First-principles data

According to r²SCAN, YSc$_{5}$S$_{6}$ [C2/m, No. 12] has a plasma frequency of 5.83 eV, a rms Fermi velocity of 6.84 ×10⁵ m/s, a resistivity times mean free path of 10.3 ×10⁻¹⁶ Ω m², a lowest plasma frequency of 5.59 eV, a highest plasma frequency of 6.01 eV and a resistivity times mean free path along best axis of 9.77 ×10⁻¹⁶ Ω m².